Simulation summary

Q: What does MACE-MPA-0+D3(BJ) (machine-learned potential) give for AsNbO<sub>4</sub> (space group P-1)?
A: The heat of formation is -2.14 eV atom⁻¹.

When unstrained CaB6 (D2_1, Pm-3m) is measured, the density is 2.43 g/cm³.
Q: What does DFT-r2SCAN give for CaB<sub>6</sub> (space group Pm-3m) (-0.75% uniaxial strain along [001])?
A: The mass per unit volume is 2.475 g/cm³, the mean nearest-neighbor separation is 1.861 Å, the minimum distance from B to its nearest neighbors is 1.656 Å, the distance from B to its farthest first-shell neighbor is 1.746 Å and the average strain perpendicular to the loading direction is 0.008 %.

Task: estimate the SevenNet-l3i5 (machine-learned potential) result for ordered RuGe<sub>0.25</sub>Si<sub>0.75</sub> (space group Pm).
Answer: G<sub>H</sub> 70.27 GPa and Young's modulus (Voigt–Reuss–Hill average) 189.2 GPa

Task: estimate the revPBE+D3(BJ) result for Ba<sub>8</sub>As<sub>4</sub>OH<sub>2</sub> (space group I4/mmm).
Answer: calculated lowest direct bandgap 0.740 eV

Task: estimate the MACE-MPA-0 (machine-learned potential) result for Ru<sub>3</sub>Pd<sub>2</sub>Ge<sub>2</sub>Si<sub>3</sub> (space group Cmmm).
Answer: wavenumber of the lowest-lying optical phonon at the Brillouin zone centre (negative if imaginary) -47.34 1/cm

Q: What does MACE-MPA-0 (machine-learned potential) give for PdCuSn2 (space group P3m1) (remark: without LO-TO splitting)?
A: The highest optical phonon frequency at Γ is 198 1/cm.

Q: What does PW91 give for ordered GaP<sub>0.25</sub>As<sub>0.75</sub> (space group Cm)?
A: The harmonic average of the effective mass of holes over crystal directions is 0.070 m_0.

Task: estimate the DFT-PBEsol result for ordered Sn<sub>0.7</sub>Si<sub>0.3</sub> (space group Imm2).
Answer: volume 23.9 Å3/atom

Task: estimate the DFT-r2SCAN result for a 2D sheet of ordered VS<sub>1.5</sub>Se<sub>0.5</sub>.
Answer: magnetic moment 0.33 μB per atom

Q: What does DFT (LDA) give for TaAg<sub>3</sub> (space group Pm-3m)?
A: The volume is 16.6 Å3/atom.

Q: What does DFT-r2SCAN give for Ta2Nb2VMoN6 (space group P-6) (+1% uniaxial strain along [0001])?
A: The density of states N(E) averaged over approximately E<sub>F</sub> ± 0.4 eV is 0.340 states/eV per atom, the strain energy is 1.834 meV per atom and the uniaxial stress (tension positive) is 5.432 GPa.

In experiments on ZnSe (F-43m), the Debye temperature is 276 K.
Q: What does DFT-r2SCAN give for wurtzite ZnSe?
A: The Debye temperature Θ<sub>D</sub> from the average sound velocity is 280.4 K.